[PBE0-D3(BJ)//ωB97X-D3(BJ)] F⁻ + AlF(NH₂)⁺ ion-pair channel of gas-phase AlF₂(NH₂) under electron impact (remark: not checked against measurements): thermochemical threshold at 0 K = 10.98 eV
[PBE0-D3(BJ)//ωB97X-D3(BJ)] gas-phase dissociative ionization e⁻ + TaF5(NCMe) → TaF5⁺ + MeCN + 2 e⁻, NCMe: acetonitrile (remark: not checked against measurements): thermochemical threshold at 0 K = 14.20 eV
[ωB97M-V//ωB97X-D3(BJ)] production of SH⁻ plus TeH by dissociative attachment of a free electron to vapor-phase TeH(SH) (remark: not checked against measurements): thermochemical threshold at 0 K = -0.18 eV
[r2SCAN-D4//ωB97X-D3(BJ)] electron-induced loss of a singly charged iodine cation from gas-phase CBrI leaving neutral CBr and 2 free electrons: thermochemical threshold at 0 K = 12.48 eV
[B2GP-PLYP-D3(BJ)//ωB97X-D3(BJ)] gas-phase dissociative ionization e⁻ + GaMe(NH2) → Ga(NH2) + CH3⁺ + 2 e⁻ (remark: not checked against measurements): thermochemical threshold at 0 K = 10.86 eV
[PBE0-D3(BJ)//ωB97X-D3(BJ)] gas-phase dissociative electron attachment e⁻ + SbEt2 → SbEt + C2H5⁻ (remark: not checked against measurements): thermochemical threshold at 0 K = 2.46 eV
[r2SCAN-D4//ωB97X-D3(BJ)] gas-phase dissociative electron attachment e⁻ + Hf(NMe2)3(OH) → Hf(NMe2)3⁻ + OH (remark: not checked against measurements): thermochemical threshold at 0 K = 5.55 eV
[r2SCAN-D4//ωB97X-D3(BJ)] the gas-phase dissociative ionization e⁻ + MeSO3H → CH3SO2 + OH⁺ + 2 e⁻, parent molecule: methanesulfonic acid (remark: not checked against measurements): thermochemical threshold at 0 K = 16.53 eV
[PBE0-D3(BJ)//ωB97X-D3(BJ)] gas-phase dissociative electron attachment e⁻ + Ti(MeCp)Cl3 → TiCl3 + MeCp⁻ (remark: not checked against measurements): thermochemical threshold at 0 K = 1.56 eV
[r2SCAN-D4//ωB97X-D3(BJ)] gas-phase EI fragmentation IrF(CO) + e⁻ → [Ir(CO)]⁺ + F + 2e⁻ (remark: not checked against measurements): thermochemical threshold at 0 K = 13.07 eV
[r2SCAN-D4//ωB97X-D3(BJ)] gas-phase dissociative ionization e⁻ + MoO2Et → Mo(O)Et⁺ (rearranged) + O + 2 e⁻ (remark: not checked against measurements; a ground state's spin is unsure): thermochemical threshold at 0 K = 14.33 eV
[r2SCAN-D4//ωB97X-D3(BJ)] electron-attachment-induced fragmentation of gaseous V(OH) into OH⁻ and a neutral vanadium atom (remark: not checked against measurements; a ground state's spin is unsure): thermochemical threshold at 0 K = 3.34 eV
[r2SCAN-D4//ωB97X-D3(BJ)] the gas-phase dissociative electron attachment e⁻ + MoCp(OMe) → MoCp⁻ + OCH3 (remark: not checked against measurements): thermochemical threshold at 0 K = 3.64 eV
[B2GP-PLYP-D3(BJ)//ωB97X-D3(BJ)] gas-phase dissociative ionization e⁻ + dmbd → CH3C(CH2)CCH2 + CH3⁺ + 2 e⁻, parent molecule: 2,3-dimethyl-1,3-butadiene (remark: this method's mean absolute error is over its lab check's limit): thermochemical threshold at 0 K = 13.58 eV
[PBE0-D3(BJ)//ωB97X-D3(BJ)] electron-induced loss of a singly charged iodine cation from gas-phase NOI leaving neutral NO and 2 free electrons (remark: not checked against measurements): thermochemical threshold at 0 K = 11.10 eV
[r2SCAN-D4//ωB97X-D3(BJ)] the gas-phase dissociative electron attachment e⁻ + TiCl2(OH)2 → TiCl(OH)2 + Cl⁻ (remark: not checked against measurements): thermochemical threshold at 0 K = 0.79 eV
[B2GP-PLYP-D3(BJ)//ωB97X-D3(BJ)] gas-phase dissociative electron attachment e⁻ + ZnMe(NCO) → ZnMe⁻ + NCO (remark: not checked against measurements): thermochemical threshold at 0 K = 3.95 eV
[ωB97M-V//ωB97X-D3(BJ)] gas-phase ion-pair formation e⁻ + AlCl(NEt2) → Al(NEt2)⁺ + Cl⁻ + e⁻ (remark: not checked against measurements): thermochemical threshold at 0 K = 7.29 eV
[ωB97M-V//ωB97X-D3(BJ)] gas-phase dissociative ionization e⁻ + GeMe3(OH) → GeMe3⁺ + OH + 2 e⁻ (remark: not checked against measurements): thermochemical threshold at 0 K = 10.78 eV
[PBE0-D3(BJ)//ωB97X-D3(BJ)] gas-phase dissociative electron attachment e⁻ + MoCl2(NCMe) → MoCl(NCMe) + Cl⁻, NCMe: acetonitrile (remark: not checked against measurements; a ground state's spin is unsure): thermochemical threshold at 0 K = 0.69 eV
[r2SCAN-D4//ωB97X-D3(BJ)] gas-phase dissociative ionization e⁻ + Ru(allyl)I(CO) → Ru(allyl)(CO)⁺ + I + 2 e⁻ (remark: not checked against measurements): thermochemical threshold at 0 K = 10.07 eV
[PBE0-D3(BJ)//ωB97X-D3(BJ)] gas-phase dissociative ionization e⁻ + BH2(OtBu) → BH(OtBu)⁺ + H + 2 e⁻ (remark: not checked against measurements): thermochemical threshold at 0 K = 10.09 eV
[B2GP-PLYP-D3(BJ)//ωB97X-D3(BJ)] gas-phase ion-pair formation e⁻ + Zn(allyl)Me → Zn(allyl)⁺ + CH3⁻ + e⁻ (remark: not checked against measurements): thermochemical threshold at 0 K = 9.89 eV
[r2SCAN-D4//ωB97X-D3(BJ)] MoHF₄⁻ formation by electron attachment to gas-phase MoH₂F₄ with loss of a neutral hydrogen atom (remark: not checked against measurements): thermochemical threshold at 0 K = -1.17 eV